Formula, System, Functional, Remark, Donor ionization energy (+1/0) [eV], experiment
4H-silicon carbide, "N substitutional on C (N(C)), 2b site (1/3, 2/3, 0.44)", hybrid DFT (HSE06), further charges may be stable, 0.05, "SiC (4H, P63mc): defect level below the conduction band = 0.1 eV (for N, donor)"